Relaxed structures from a DFT study of Be on In's site at the perfect screw dislocation in InP (F-43m)

They can include metastable forms and reference structures, such as a clean host or a free molecule. Learned potentials proposed many of the starting structures, and made any amorphous part.

The defect in the dipole's cell (BeIn287P288, net moment 1 μB), relaxed in r2SCAN:
576
Lattice="22.1075 -20.4519 2.0873 21.4886 20.4519 -2.0897 0 0 16.707" pbc="T T T"
In 31.323 10.637 -1.027
P 14.398 9.725 -0.794
P 28.9 9.837 -0.801
In 14.391 7.169 -0.703
P 26.489 6.441 -0.614
P 21.649 9.807 -0.57
In 16.805 10.594 -0.634
In 24.059 10.678 -0.616
P 16.803 13.15 -0.597
In 26.464 14.105 -0.641
P 19.252 6.377 -0.543
In 21.658 7.25 -0.526
P 24.051 13.236 -0.54
In 19.207 14.025 -0.507
In 19.281 3.825 -0.384
P 19.184 16.578 -0.34
In 21.582 17.463 -0.323
In 42.359 0.419 0.031
P 21.49 20.009 -0.023
In 6.021 0.498 0.107
P 26.821 -3.739 0.411
In 14.701 -3.075 0.412
P 5.916 3.037 0.416
In 37.393 3.747 0.444
In 29.241 -2.815 0.497
P 34.981 2.845 0.615
P 12.35 -4.048 0.737
In 8.325 3.851 0.678
In 12.287 -6.567 0.817
P 8.329 6.418 0.783
P 31.629 -7.206 0.86
In 32.548 7.201 0.903
P 10.748 9.782 1.019
P 32.549 9.767 1.02
In 10.746 7.216 1.131
P 9.839 -7.255 1.181
In 34.019 -6.336 1.231
In 30.122 3.836 1.212
P 30.13 6.397 1.206
In 13.17 10.601 1.248
P 33.964 -3.737 1.326
In 27.696 10.693 1.318
P 13.231 2.89 1.379
P 15.616 6.34 1.421
P 27.698 13.257 1.411
P 11.152 -0.615 1.521
In 18.025 7.205 1.529
In 25.28 7.283 1.484
P 18.019 9.762 1.469
P 25.279 9.841 1.46
In 20.427 10.634 1.521
In 15.574 14.012 1.471
P 4.944 -3.787 1.643
In 36.409 -3.013 1.642
In 7.342 -2.878 1.564
P 27.716 3.042 1.607
In 15.628 3.781 1.583
P 22.873 6.409 1.569
P 20.416 13.191 1.58
In 22.823 14.065 1.568
P 20.495 2.967 1.735
In 22.893 3.854 1.721
P 22.789 16.618 1.747
In 27.795 0.5 1.916
P 36.2 -0.469 1.982
P 25.414 -0.402 2.037
In 13.461 0.382 2.003
P 18.208 -0.466 2.111
In 20.601 0.423 2.059
In 38.653 0.385 2.094
In 2.38 0.456 2.083
P 7.237 -0.357 2.173
P 20.801 -17.485 2.405
In 23.203 -16.598 2.412
P 23.122 -3.825 2.387
In 18.286 -3.016 2.384
In 25.527 -2.94 2.439
P 15.887 -3.897 2.525
P 38.632 2.925 2.499
In 4.716 3.878 2.521
P 23.18 -14.042 2.563
In 18.322 -13.261 2.603
In 25.588 -13.171 2.643
In 20.736 -9.821 2.611
P 20.735 -7.261 2.556
In 23.142 -6.381 2.564
P 15.91 -14.14 2.707
P 18.326 -10.7 2.665
P 25.59 -10.609 2.67
P 28.009 -7.168 2.722
In 15.893 -6.453 2.663
P 30.469 -3.739 2.711
In 11.039 -3.022 2.697
In 27.998 -9.73 2.812
P 9.553 3.125 2.838
In 33.785 3.753 2.816
In 13.482 -9.87 2.88
P 13.489 -7.313 2.918
In 30.429 -6.315 2.909
P 33.775 6.324 2.944
In 9.485 0.588 3.089
In 31.331 10.654 3.145
P 35.277 -7.292 3.296
In 8.629 -6.336 3.314
P 31.342 3.072 3.312
P 11.983 6.349 3.271
In 28.925 7.244 3.337
In 31.218 0.544 3.419
In 11.988 3.777 3.392
P 14.379 9.768 3.384
P 28.916 9.813 3.369
P 8.664 -3.761 3.515
In 32.827 -2.976 3.536
In 14.392 7.203 3.475
In 16.795 10.611 3.54
In 26.46 14.095 3.529
P 19.242 6.359 3.634
P 26.501 6.437 3.562
P 21.645 9.796 3.607
In 24.054 10.669 3.561
P 16.784 13.171 3.573
P 24.049 13.227 3.634
P 37.667 -3.884 3.7
P 16.853 2.92 3.719
In 26.511 3.885 3.701
In 21.649 7.239 3.651
In 19.194 14.037 3.67
In 3.702 -2.951 3.778
In 40.069 -3.013 3.84
P 24.116 3.004 3.821
In 19.262 3.801 3.795
P 19.16 16.594 3.838
In 21.563 17.474 3.859
P 39.982 -0.463 4.111
P 21.836 -0.438 4.149
P 28.947 -0.394 4.078
In 16.9 0.382 4.136
In 24.222 0.458 4.114
P 14.461 -0.489 4.249
P 3.533 -0.416 4.163
In 42.377 0.42 4.162
In 5.905 0.455 4.248
P 21.455 20.021 4.164
In 35.229 0.377 4.252
P 24.423 -17.45 4.48
In 19.557 -16.652 4.513
P 19.506 -3.871 4.479
In 21.906 -2.985 4.455
In 19.523 -6.426 4.642
P 26.735 -3.793 4.587
In 14.635 -3.035 4.586
P 5.941 3.019 4.594
In 37.419 3.777 4.645
P 19.545 -14.093 4.675
P 26.8 -14.018 4.737
In 21.954 -13.214 4.657
P 21.952 -10.654 4.703
In 24.362 -9.781 4.745
P 17.118 -7.303 4.735
P 24.356 -7.222 4.675
In 29.139 -2.913 4.678
In 14.703 -13.29 4.833
In 17.117 -9.86 4.768
In 26.766 -6.35 4.778
P 32.949 -0.633 4.84
P 35.019 2.892 4.842
In 29.208 -13.166 4.924
P 14.711 -10.735 4.924
P 29.207 -10.61 4.917
P 12.195 -3.783 4.886
In 8.324 3.964 4.9
P 31.637 -7.244 5.04
In 12.231 -6.378 4.984
P 8.314 6.498 4.973
In 32.55 7.203 5.081
In 31.628 -9.803 5.153
P 10.75 9.793 5.2
P 32.548 9.769 5.192
In 10.752 7.23 5.307
P 9.834 -7.228 5.36
In 34.084 -6.556 5.407
P 30.134 6.392 5.411
P 34.14 -4.04 5.489
In 30.126 3.824 5.505
In 13.171 10.596 5.47
In 27.69 10.683 5.477
P 13.214 2.828 5.59
P 15.606 6.319 5.591
P 18.015 9.759 5.637
P 25.276 9.831 5.634
P 27.682 13.242 5.585
In 7.365 -2.924 5.714
P 22.873 6.404 5.743
In 18.017 7.197 5.703
In 25.28 7.273 5.658
In 20.424 10.634 5.693
P 20.418 13.194 5.748
In 15.579 13.993 5.671
In 22.827 14.071 5.739
P 4.952 -3.803 5.813
In 36.49 -3.068 5.823
P 27.714 3.027 5.797
In 15.614 3.752 5.769
P 20.498 2.965 5.906
In 22.898 3.849 5.894
P 22.8 16.627 5.913
In 9.46 0.551 6.042
P 18.207 -0.478 6.204
P 36.561 -0.528 6.201
P 25.391 -0.404 6.249
In 20.594 0.417 6.189
In 27.78 0.491 6.154
P 7.12 -0.417 6.3
In 38.893 0.401 6.276
In 2.364 0.455 6.295
In 13.36 0.345 6.436
In 18.272 -3.023 6.54
P 20.796 -17.487 6.571
In 23.198 -16.606 6.581
P 23.112 -3.83 6.578
In 25.513 -2.942 6.636
P 23.179 -14.05 6.736
P 20.731 -7.26 6.742
In 23.139 -6.385 6.748
P 15.876 -3.909 6.655
P 38.682 2.929 6.675
In 4.71 3.876 6.672
In 18.332 -13.249 6.783
In 25.586 -13.177 6.82
P 25.58 -10.62 6.846
In 20.738 -9.818 6.793
In 15.891 -6.464 6.821
P 15.923 -14.117 6.901
P 18.329 -10.69 6.85
P 27.987 -7.208 6.894
P 30.417 -3.805 6.862
In 13.479 -9.869 7.017
In 27.994 -9.766 6.986
P 13.478 -7.311 7.014
P 9.541 2.987 6.968
In 33.738 3.768 7.029
In 30.403 -6.363 7.075
In 11.044 -3.131 7.128
P 32.995 -0.649 7.109
P 33.768 6.338 7.13
In 31.324 10.639 7.323
P 11.968 6.341 7.443
In 8.608 -6.359 7.502
In 32.851 -3.167 7.486
In 11.939 3.775 7.543
In 28.899 7.284 7.505
P 28.901 9.837 7.541
P 35.274 -7.3 7.565
P 11.154 -0.614 7.61
P 31.34 2.961 7.574
P 14.396 9.724 7.565
P 8.615 -3.799 7.727
P 26.494 6.428 7.739
In 14.39 7.168 7.652
In 16.803 10.592 7.72
In 24.06 10.678 7.734
In 26.465 14.102 7.706
P 19.253 6.375 7.809
In 21.66 7.248 7.826
P 21.65 9.805 7.781
P 16.801 13.149 7.757
P 24.051 13.236 7.81
In 19.205 14.026 7.848
P 37.668 -3.906 7.928
In 3.716 -2.937 7.946
P 16.887 2.934 7.9
In 26.511 3.872 7.897
In 40.063 -3.02 8.041
P 24.107 3.002 8.002
In 19.284 3.822 7.97
P 19.182 16.58 8.016
In 21.58 17.465 8.033
In 35.178 0.333 8.204
P 3.614 -0.398 8.341
P 21.766 -0.436 8.33
P 28.922 -0.415 8.289
In 17.113 0.405 8.308
In 24.155 0.455 8.295
P 21.486 20.01 8.34
P 14.779 -0.532 8.401
P 39.992 -0.476 8.379
In 42.374 0.42 8.383
In 6.017 0.497 8.461
In 21.876 -2.983 8.631
In 31.264 0.542 8.572
P 24.414 -17.447 8.657
In 19.588 -16.631 8.693
P 19.475 -3.865 8.654
In 21.967 -13.208 8.832
In 19.506 -6.421 8.819
P 26.747 -3.802 8.765
In 14.704 -3.074 8.765
P 5.914 3.037 8.77
In 37.414 3.753 8.802
P 19.561 -14.08 8.852
P 26.802 -14.018 8.915
P 21.959 -10.652 8.88
In 17.104 -9.851 8.948
In 24.367 -9.782 8.924
P 17.098 -7.291 8.916
P 24.359 -7.225 8.854
In 29.158 -2.923 8.864
In 14.694 -13.262 9.015
In 26.769 -6.356 8.953
P 35.017 2.831 8.985
In 8.324 3.849 9.032
In 29.205 -13.147 9.135
P 14.688 -10.697 9.103
P 29.212 -10.592 9.109
P 12.352 -4.047 9.09
P 8.327 6.417 9.138
P 31.631 -7.22 9.22
In 12.288 -6.566 9.17
In 31.638 -9.787 9.338
In 32.556 7.228 9.265
P 10.748 9.778 9.376
P 32.554 9.79 9.377
P 9.84 -7.253 9.532
In 10.745 7.212 9.486
In 34.032 -6.389 9.608
In 30.128 3.959 9.64
P 30.118 6.492 9.582
In 13.171 10.589 9.616
P 33.999 -3.802 9.724
P 13.231 2.89 9.732
In 27.696 10.695 9.664
P 15.616 6.339 9.775
In 25.284 7.282 9.833
P 18.02 9.761 9.822
P 25.281 9.84 9.81
P 27.699 13.259 9.76
In 15.581 13.997 9.835
In 7.342 -2.879 9.915
P 11.154 -0.614 9.873
In 15.629 3.779 9.936
P 22.877 6.407 9.922
In 18.026 7.203 9.881
In 20.428 10.633 9.872
P 20.417 13.19 9.932
In 22.824 14.065 9.92
P 4.944 -3.789 9.994
In 36.435 -3.045 10.006
P 27.745 3.019 9.972
P 20.498 2.967 10.09
In 22.898 3.85 10.079
P 22.789 16.618 10.101
In 27.71 0.458 10.343
P 36.281 -0.5 10.369
P 25.339 -0.415 10.42
In 13.464 0.382 10.356
In 20.605 0.423 10.427
In 2.377 0.456 10.442
P 18.211 -0.464 10.471
P 7.235 -0.357 10.525
In 38.707 0.385 10.459
P 23.099 -3.835 10.744
In 18.288 -3.014 10.742
P 20.806 -17.483 10.756
In 23.207 -16.597 10.766
In 25.499 -2.951 10.8
P 23.181 -14.042 10.917
P 20.727 -7.265 10.911
In 23.132 -6.389 10.921
P 15.889 -3.892 10.88
P 38.653 2.925 10.855
In 4.716 3.879 10.876
In 18.33 -13.258 10.957
In 25.588 -13.173 10.998
P 18.327 -10.698 11.019
P 25.588 -10.613 11.025
In 20.735 -9.823 10.966
In 15.897 -6.447 11.019
In 11.04 -3.021 11.049
P 15.921 -14.135 11.062
P 28.003 -7.177 11.075
P 30.457 -3.751 11.06
In 13.488 -9.856 11.236
In 27.996 -9.737 11.168
P 9.552 3.124 11.192
In 33.789 3.774 11.17
P 13.492 -7.302 11.274
In 30.423 -6.325 11.263
P 33.787 6.343 11.297
In 9.484 0.587 11.441
In 31.276 0.604 11.482
In 31.333 10.667 11.503
P 11.983 6.347 11.626
P 35.282 -7.305 11.681
In 8.63 -6.334 11.666
P 31.35 3.141 11.709
In 11.988 3.775 11.746
In 28.905 7.291 11.716
P 14.383 9.762 11.747
P 28.91 9.85 11.733
In 14.394 7.198 11.832
P 8.666 -3.76 11.866
In 32.825 -3.013 11.892
P 26.497 6.44 11.916
In 16.799 10.605 11.897
In 24.056 10.67 11.911
P 16.791 13.164 11.936
In 26.463 14.094 11.881
In 26.52 3.884 12.043
P 19.243 6.359 11.987
In 21.65 7.239 12.002
P 21.647 9.797 11.958
P 24.051 13.227 11.985
In 19.199 14.034 12.027
P 37.676 -3.9 12.072
In 3.703 -2.953 12.131
P 16.853 2.92 12.072
In 19.261 3.802 12.148
In 40.073 -3.017 12.203
P 24.122 3.007 12.18
P 19.165 16.589 12.198
In 21.566 17.472 12.216
P 29.038 -0.337 12.426
P 39.979 -0.469 12.498
P 3.532 -0.417 12.518
P 21.839 -0.434 12.526
In 16.9 0.383 12.492
In 42.375 0.419 12.532
In 24.225 0.464 12.516
P 21.457 20.018 12.527
P 14.461 -0.487 12.604
In 35.261 0.378 12.592
In 5.905 0.456 12.602
P 24.423 -17.449 12.836
P 19.508 -3.868 12.838
In 21.908 -2.982 12.819
In 19.572 -16.647 12.868
P 26.739 -3.778 12.934
In 14.637 -3.033 12.942
P 5.941 3.019 12.949
P 19.552 -14.089 13.031
In 21.96 -13.209 13.012
P 24.36 -7.215 13.028
In 19.526 -6.422 12.999
In 29.133 -2.864 13.006
P 32.939 -0.59 13.039
In 37.43 3.781 12.994
P 26.8 -14.017 13.093
P 21.955 -10.65 13.058
In 17.123 -9.854 13.123
In 24.365 -9.775 13.099
P 17.122 -7.298 13.091
In 26.769 -6.337 13.127
In 14.714 -13.279 13.184
P 12.196 -3.778 13.241
P 35.034 2.887 13.181
In 29.209 -13.165 13.28
P 14.718 -10.725 13.279
P 29.208 -10.608 13.274
In 12.233 -6.372 13.34
In 8.325 3.965 13.254
P 8.315 6.499 13.327
P 31.632 -7.24 13.396
In 32.55 7.214 13.431
In 31.629 -9.8 13.509
P 32.55 9.778 13.546
P 10.75 9.796 13.554
P 9.835 -7.217 13.715
In 10.753 7.233 13.661
In 34.072 -6.537 13.774
P 30.129 6.43 13.775
In 13.169 10.604 13.824
In 27.685 10.695 13.845
P 34.121 -4.011 13.872
P 13.213 2.828 13.944
In 30.12 3.875 13.858
P 15.609 6.316 13.946
P 27.68 13.251 13.945
In 25.276 7.279 14.01
P 18.019 9.756 13.993
P 25.274 9.836 13.989
In 20.428 10.632 14.046
In 15.578 13.996 14.026
In 7.367 -2.924 14.067
P 27.719 3.045 14.148
In 15.613 3.75 14.123
P 22.87 6.409 14.097
In 18.018 7.195 14.057
P 20.423 13.191 14.102
In 22.831 14.069 14.092
P 4.954 -3.804 14.165
In 36.484 -3.075 14.181
In 22.894 3.855 14.245
P 20.496 2.967 14.26
P 22.805 16.625 14.267
In 9.461 0.551 14.394
In 27.895 0.512 14.543
P 18.204 -0.477 14.563
P 36.506 -0.539 14.586
P 25.482 -0.379 14.621
In 20.589 0.421 14.555
P 7.121 -0.417 14.653
In 38.851 0.395 14.651
In 2.364 0.455 14.652
In 13.357 0.345 14.79
P 20.8 -17.486 14.93
In 23.201 -16.604 14.938
P 23.136 -3.814 14.935
In 18.273 -3.021 14.898
P 15.877 -3.908 15.011
In 25.541 -2.921 14.997
P 38.676 2.928 15.032
In 4.712 3.878 15.026
P 23.181 -14.047 15.092
In 18.336 -13.245 15.138
In 20.744 -9.811 15.149
P 20.743 -7.252 15.097
In 23.152 -6.372 15.105
In 25.588 -13.172 15.176
P 18.334 -10.686 15.205
P 25.583 -10.614 15.2
P 27.987 -7.196 15.244
In 15.892 -6.463 15.177
P 30.397 -3.791 15.185
P 15.927 -14.115 15.252
In 27.994 -9.755 15.341
P 32.76 -0.501 15.285
P 9.541 2.987 15.321
In 33.696 3.726 15.339
In 13.482 -9.866 15.371
P 13.48 -7.308 15.369
In 30.399 -6.346 15.426
In 11.044 -3.129 15.483
P 33.748 6.303 15.471
In 32.79 -3.04 15.799
P 31.312 2.805 15.848
P 11.969 6.342 15.796
P 35.271 -7.29 15.92
In 8.608 -6.355 15.859
In 11.939 3.776 15.897
In 28.9 7.285 15.877
P 11.151 -0.613 15.965
Be 31.073 0.679 15.974
P 8.615 -3.796 16.082
In 26.494 3.889 16.227
P 37.661 -3.903 16.288
In 3.72 -2.939 16.299
P 16.886 2.934 16.254
In 40.058 -3.022 16.396
P 24.1 3.005 16.351
In 35.03 0.358 16.512
In 24.185 0.458 16.643
P 39.973 -0.479 16.74
P 3.62 -0.399 16.693
P 21.789 -0.431 16.682
P 29.264 -0.26 16.658
In 17.105 0.406 16.662
P 14.773 -0.533 16.754
P 24.415 -17.447 17.014
In 19.585 -16.632 17.049
P 19.485 -3.863 17.008
In 21.888 -2.978 16.985
P 19.562 -14.079 17.207
In 21.969 -13.201 17.187
P 21.969 -10.642 17.234
P 24.388 -7.197 17.208
In 19.509 -6.421 17.173
P 26.805 -14.015 17.269
In 17.099 -9.858 17.301
In 24.378 -9.76 17.278
P 17.1 -7.295 17.27
In 26.801 -6.308 17.306
In 14.678 -13.283 17.365
In 29.207 -13.141 17.489
P 14.682 -10.713 17.454
P 29.214 -10.586 17.461
In 31.64 -9.776 17.689
